Calculated properties

## In2GaAlN4 in P3m1, (11-20) facet, slab thickness = 6.7 Å
DFT-PBE results
CBM depth below vacuum: 4.48 eV

## InGaAlAs3 in P3m1, (11-20) facet, slab thickness = 8.2 Å
DFT-PBEsol results
ionization potential: 5.11 eV

## body-centered tetragonal indium, (101) facet, slab thickness = 8.3 Å
DFT-PBE results
DOS near EF (about ±0.2 eV): 0.508 states/eV per atom

## LaPt5 in P6/mmm, Ba substituting for La, 16.7% Ba
vdW-DF-cx results
DOS near EF (about ±0.4 eV): 0.664 states/eV per atom